First-principles data

Task: estimate the r²SCAN+rVV10 result for hexagonal Al$_5$C$_3$N(0001)/rhombohedral RbTmS$_2$(0001).
Answer: work of separation per unit area 0.20 J/m2, d$_{min}$ (film–substrate) 3.28 Å and interface dipole 1.41 eV

Task: estimate the r²SCAN+rVV10 result for P-3m1 Ta2C(01-11) on P63/mmc Hf2S(0001).
Answer: work of separation per unit area 4.25 J/m2, d$_{min}$ (film–substrate) 2.34 Å and contact potential difference 0.05 eV

Task: estimate the r²SCAN+rVV10 with HSE06 band edges result for cubic Laves phase PrMg$_2$(110) deposited on chalcopyrite CuAlTe$_2$(110) (remark: this method failed a lab check: a barrier's change between two metals on one substrate; 4f levels left out).
Answer: electron barrier height 1.07 eV and hole barrier height 1.04 eV

Task: estimate the r²SCAN+rVV10 result for Ga(010) on AlN(11−20) (wurtzite structure).
Answer: metal–substrate distance 1.72 Å